{"compound": "Al2ScInO6", "space_group": "P21/c, no. 14", "system": "(010) facet, 7.7 Å film", "method": "PBE0", "calculated band gap [eV]": 3.82}
{"compound": "AlB3N4", "space_group": "Amm2, no. 38", "method": "HSE06@PBE", "calculated band gap [eV]": 4.66}
{"compound": "ordered Sn0.5Si0.5O2", "space_group": "Pmn21, no. 31", "method": "HSE06@PBE", "calculated band gap [eV]": 3.89}
{"compound": "ordered In0.5Ga0.5S", "space_group": "P63mc, no. 186", "system": "freestanding sheet, 1 layer", "method": "HSE06@PBE", "calculated band gap [eV]": 2.84}
{"compound": "AlB3N2P2", "space_group": "Imm2, no. 44", "method": "PBE", "calculated band gap [eV]": 1.03}
{"compound": "Ga4P2AsSb", "space_group": "R3m", "method": "PBE0", "calculated band gap [eV]": 0.83}
{"compound": "rock-salt ZnO", "system": "(001) facet, 10.7 Å film", "method": "HSE06@PBE", "calculated band gap [eV]": 2.54, "lab value": "bulk ZnO (P63mc): band gap = 3.4 eV (298 K)"}
{"compound": "SnGeS4", "space_group": "I41/a", "system": "sheet, 2 layers", "method": "PBE+D3(BJ)", "calculated band gap [eV]": 1.16}